Calculated properties

Fe₂Co₃Ge (P3̄m1, #164)
functional: PBEsol+DMFT
maximum long-time d-shell magnetic moment in the paramagnetic phase: 2.552 Bohr magnetons
largest equal-time local magnetic moment of any d shell: 2.764 Bohr magnetons

Mg2CdI6 (C2/m), at 4 GPa
functional: DSH
calculated band gap Eg: 3.9 eV

TaTi₅ (P6/mmm, #191)
functional: EAM (force field)
cell volume per atom: 18 Å^3/atom

HfV (Pm3̄m, #221), up-up-down-down spin configuration
functional: OFR2
DOS near EF (about ±0.4 eV): 0.814 states/eV per atom
largest local spin magnetic moment μ_spin: 2.025 Bohr magnetons

HfTiAg₃ (P4mm, #99)
functional: PBEsol+DMFT
maximum long-time d-shell magnetic moment in the paramagnetic phase: 0.558 Bohr magnetons
largest equal-time local magnetic moment of any d shell: 1.763 Bohr magnetons
quasiparticle mass enhancement: 1.357

ReMoS₄, 2D slab
functional: PBEsol
formation enthalpy: -0.7 eV/atom

Ti₂Co₃Mg₂ (R3m, #160)
functional: r2SCAN
cell volume per atom: 15 Å^3/atom

Mg₂GdPt₉ (R3̄m, #166)
functional: PBEsol
D_calc: 15.66 g/cc
mean nearest-neighbour distance: 2.723 angstrom
a: 5.261 angstrom
c-axis lattice parameter: 26.03 angstrom
mean first-shell distance at the Pt site: 2.655 angstrom

MnSe₂ (P3̄m1, #164), magnetic ordering: UUD
functional: rev-vdW-DF2
magnetic moment per atom: 0.3 Bohr magnetons per atom
observed: MnSe2 (P-3m1): saturation moment per atom = 1.3 μB (monolayer, film, approximate, MBE-grown on GaSe-seeded GaAs)

HfMn₃Ga₈ (P3m1, #156)
functional: MACE-MPA-0 (machine-learned potential)
frequency of the lowest Γ-point optical mode (negative values denote imaginary frequencies): -62.09 cm-1

Nb₇Ir (R3̄m, #166)
functional: HSEsol
DOS near EF (about ±0.4 eV): 0.679 states/eV per atom

Sn₃CdS₄ (P4̄3m, #215)
functional: LDA
formation enthalpy: -0.3 eV/atom

Cs₂CuBrCl₆ (I4/mmm, #139), [001], [100] shear strain component = +3%
functional: CAM-B3LYP
calculated minimum direct energy gap: 4.185 eV

NiFe (R3̄m, #166)
functional: EAM (force field)
structural energy difference relative to the P42/mmc form: -8.80 meV per atom

Ga2AlNAs2 (P-3m1)
functional: WC
DOS near EF (about ±0.2 eV): 0.351 states/eV per atom

TiFe₂In (P4/mmm, #123)
functional: r2SCAN
remark: doubtful
formation enthalpy: 0.0 eV/atom

LaInS₂ (R3̄m, #166), ε_biax = -1.5% in the (0001) plane
functional: PBEsol
direction-averaged hole mass mh (harmonic mean): 0.349 m₀
elastic strain energy: 2.965 meV per atom
average of the two in-plane principal stresses (tension taken as positive): -1.046 GPa

C24H18N6 (P-1), at 0.5 GPa
functional: PBEsol+D3
calculated band gap Eg: 0.2 eV

beta-Si₃N₄, -2.4% strain along the [0001] axis, no transverse cell relaxation
functional: HSE06@PBE
calculated band gap Eg: 6.0 eV
observed: unstrained Si3N4 (amorphous): band gap = 5.0 eV (298 K)

In₂ZrBr₂I₄ (C2/m, #12)
functional: PBEsol
CBM effective mass: 0.96 m₀

Fe₃In (P6₃/mmc, #194), magnetic ordering: UUD
functional: LDA (VWN)
magnetic moment per atom: 0.3 Bohr magnetons per atom

Hg5ZnSe5Te (Pmm2), on the lattice of Cd5ZnSe5Te
functional: LDA
calculated band gap Eg: 0.0 eV

PdPt₇Sn (Imm2, #44)
functional: SCAN+rVV10
cell volume per atom: 15 Å^3/atom

SnGeSi₄N₈ (Pm, #6), ε_[100] = +1%, uniaxial
functional: mBJ
remark: doubtful
direction-averaged hole mass mh (harmonic mean): 1.716 m₀